elementary step (CH3)3CNH2* → CH3C(CH2)(CH3)NH2* + H* on EtCp-covered Mo(110) (2.3 EtCp nm⁻²), 1.75 nm² of surface per periodic cell by harmonic transition-state theory on r²SCAN+rVV10//rev-vdW-DF2 (remark: the same calculation in rev-vdW-DF2 missed its lab check on clean surfaces' barriers; may be too fast, as any rise to the separated fragments isn't counted) => log10(k_f/s⁻¹) at 200 °C 5.8, log10(k_f/s⁻¹) at 300 °C 6.9, log10(k_f/s⁻¹) at 400 °C 7.8
reaction Ir(Cp)* → Ir(cyclo[CCHCHCHCH])* + H* on Ir(100) by harmonic transition-state theory on rev-vdW-DF2 (remark: this method missed its lab check on barriers) => log10(k_f/s⁻¹) at 200 °C 0.0, log10(k_f/s⁻¹) at 300 °C 2.1, log10(k_f/s⁻¹) at 400 °C 3.6
reaction Cu(hfac)(vtms)* → Cu(hfac)* + vtms* on Al/Cu-terminated θ-CuAl2(101), hfac: hexafluoroacetylacetonate, vtms: vinyltrimethylsilane, SiC5H12 by harmonic transition-state theory on RPBE//rev-vdW-DF2 => log10(k_f/s⁻¹) at 200 °C 11.0, log10(k_f/s⁻¹) at 300 °C 11.4, log10(k_f/s⁻¹) at 400 °C 11.7, lg(k_rev/s⁻¹) at 300 °C, site-normalised, unit coverages 8.0, log10 of the reactive sticking probability at 300 °C -5.5
CH3OH* → CH3* + OH* on the Ru(10-15) surface with 1.8 (Cp) nm⁻² preadsorbed, 1.69 nm² of surface per periodic cell by harmonic transition-state theory on r²SCAN+rVV10//rev-vdW-DF2 (remark: the same calculation in rev-vdW-DF2 missed its lab check on clean surfaces' barriers) => log10(k_f/s⁻¹) at 200 °C -2.7, log10(k_f/s⁻¹) at 300 °C -0.1, log10(k_f/s⁻¹) at 400 °C 1.8, lg(k_rev/s⁻¹) at 300 °C, site-normalised, unit coverages -17.0, decadic logarithm of the reactive sticking coefficient at 300 °C in the absence of blocking by the layer -8.3
reaction NiCp2* → Ni(cyclo[CCHCHCHCH])(Cp)* + H* on Ni/Si-terminated NiSi(111) precovered with 5.2 CH3 per nm², 1.54 nm² of surface per periodic cell by harmonic transition-state theory on rev-vdW-DF2 (remark: this method missed its lab check on clean surfaces' barriers; the barrier may be too high, as the path starts above the reactants' lowest state; the layer rearranges into a higher form than its reference, and a lower one may exist; may be too fast, as any rise to the separated fragments isn't counted) => log10(k_f/s⁻¹) at 200 °C 0.5, log10(k_f/s⁻¹) at 300 °C 2.7, log10(k_f/s⁻¹) at 400 °C 4.3, decadic logarithm of the reactive sticking coefficient at 300 °C in the absence of blocking by the layer -12.4
SiCl3–Cl bond-breaking step SiCl4* → SiCl3* + Cl* on Si-terminated NbSi2(10-12) with 3.3 N(CH3)2 nm⁻² preadsorbed, 1.53 nm² of surface per periodic cell by harmonic transition-state theory on optB88-vdW//rev-vdW-DF2 (remark: the same calculation in rev-vdW-DF2 missed its lab check on clean surfaces' barriers; the search may have missed a lower arrangement of the layer; may be too fast, as any rise to the separated fragments isn't counted) => log10(k_f/s⁻¹) at 200 °C 2.5, log10(k_f/s⁻¹) at 300 °C 4.2, log10(k_f/s⁻¹) at 400 °C 5.3, decadic logarithm of the reactive sticking coefficient at 300 °C in the absence of blocking by the layer -6.4
splitting of chemisorbed AlHF into adsorbed AlF and a hydrogen adatom on Al-terminated NiAl(100) by harmonic transition-state theory on optB88-vdW//rev-vdW-DF2 (remark: the same calculation in rev-vdW-DF2 missed its lab check on barriers) => log10(k_f/s⁻¹) at 200 °C 9.5, log10(k_f/s⁻¹) at 300 °C 10.2, log10(k_f/s⁻¹) at 400 °C 10.6, lg(k_rev/s⁻¹) at 300 °C, site-normalised, unit coverages 7.2
reaction Ti(N(CH3)2)3(Cp)* → Ti(N(CH3)2)2(Cp)* + N(CH3)2* on Si-terminated C54-TiSi2(111) precovered with 7.7 CH3 per nm², 1.82 nm² of surface per periodic cell by harmonic transition-state theory on optB88-vdW//rev-vdW-DF2 (remark: the same calculation in rev-vdW-DF2 missed its lab check on clean surfaces' barriers; the surface itself rearranges; an adsorbed state may be short-lived; the barrier may be too high, as the path starts above the reactants' lowest state; the layer rearranges into a higher form than its reference, and a lower one may exist; may be too fast, as any rise to the separated fragments isn't counted) => log10(k_f/s⁻¹) at 200 °C -12.2, log10(k_f/s⁻¹) at 300 °C -8.0, log10(k_f/s⁻¹) at 400 °C -5.1
dissociation of adsorbed AlH2 into adsorbed AlH and H on the Al/Ru-terminated RuAl(110) surface by harmonic transition-state theory on optB88-vdW//rev-vdW-DF2 (remark: the same calculation in rev-vdW-DF2 missed its lab check on barriers) => log10(k_f/s⁻¹) at 200 °C 12.8, log10(k_f/s⁻¹) at 300 °C 12.9, log10(k_f/s⁻¹) at 400 °C 12.9, lg(k_rev/s⁻¹) at 300 °C, site-normalised, unit coverages 12.4
reaction SiH3CH3* → SiH2CH3* + H* on Si-terminated MnP-type RhSi(011) (axes b < a < c) precovered with 4.4 PF3 per nm², 1.58 nm² of surface per periodic cell by harmonic transition-state theory on rev-vdW-DF2 (remark: this method missed its lab check on clean surfaces' barriers) => log10(k_f/s⁻¹) at 200 °C 10.0, log10(k_f/s⁻¹) at 300 °C 10.1, log10(k_f/s⁻¹) at 400 °C 10.2, lg(k_rev/s⁻¹) at 300 °C, site-normalised, unit coverages 8.4
elementary step CH3CH(CH3)OH* → CH3CH(CH3)O* + H* on CH2CHCH2-covered Rh(111) with 3.0 preadsorbed CH2CHCH2 per nm², 1.01 nm² of surface per periodic cell by harmonic transition-state theory on r²SCAN+rVV10//rev-vdW-DF2 (remark: the same calculation in rev-vdW-DF2 missed its lab check on clean surfaces' barriers; the slab's lower magnetic state isn't used; may be too fast, as any rise to the separated fragments isn't counted) => log10(k_f/s⁻¹) at 200 °C 6.6, log10(k_f/s⁻¹) at 300 °C 7.5, log10(k_f/s⁻¹) at 400 °C 8.1
the reaction Al(iPr-amd)Cl* → AlCl* + iPr-amd* on Al/Cu-terminated η2-CuAl(001) (axes b < c < a), iPr-amd: N,N'-diisopropylacetamidinate by harmonic transition-state theory on r²SCAN+rVV10//rev-vdW-DF2 (remark: the same calculation in rev-vdW-DF2 missed its lab check on barriers; DFT didn't follow the whole path) => log10(k_f/s⁻¹) at 200 °C -2.2, log10(k_f/s⁻¹) at 300 °C 0.7, log10(k_f/s⁻¹) at 400 °C 2.7, lg(k_rev/s⁻¹) at 300 °C, site-normalised, unit coverages 4.2